1. tungsten mononitride, thin film exposing the (11-20) face, ~7 Å thick: DFT-PBE lattice constant a 2.905 Å, lattice constant b 4.969 Å, mean distance to the nearest neighbour 2.140 Å, height between the outermost atoms 5.588 Å
2. Co1 Ni3 Si8 (C2/m, No. 12), neutral nickel vacancy (site 1 of 2), 36-site supercell, all Δμ = 0 relative to the elemental phases: PW91 (remark: doubtful: it includes the strain energy of another functional's geometry) formation energy 2.4 eV
3. Mo3 S6 Se2 W1 (P3m1, No. 156), substitutional arsenic on the selenium site (next to 3 W), on 1 of 6 sublattice sites: PBE+D3(BJ) lattice constant a 3.184 Å, lattice constant c 24.30 Å, mean distance from the doped site to its 3 nearest neighbours 2.542 Å, change in volume per atom -0.505 %
4. C1 N1 Nb2 (Pmmn, No. 59), (010) face, slab thickness = 6.6 Å: r²SCAN+rVV10 (remark: doubtful) density of states within about 0.2 eV of the Fermi level 0.444 states/eV per atom